Simulation summary

| compound | symmetry | case | functional | lowest optical phonon at the zone centre (negative if imaginary) [cm⁻¹] |
|---|---|---|---|---|
| ZrRuNiSi2 | I-4m2 | - | PET-OMat-S (machine-learned potential) | 123.5 |
| CdZnTe2 | R3m | (0001) plane strained biaxially by -3.6% | PET-OMat-S (machine-learned potential) | 37.61 |